| crystal | system | method | remark | Bader atomic charge of Cu [e] | total ligand charge from Bader analysis [e] | outward shift of the Cu atom [Å] | number of remaining Cu–surface bonds |
|---|---|---|---|---|---|---|---|
| clean (111) surface of Cu2O | top Cu atom (originally bonded to 1 O) carrying 1 Cl and 1 TMEDA (the surface has 1 H on its O atoms; TMEDA = tetramethylethylenediamine), 1.24 nm² supercell | r2SCAN+rVV10 | another spin state is close in energy; its electronic state is in doubt | 0.51 | -0.40 | 1.97 | 0 |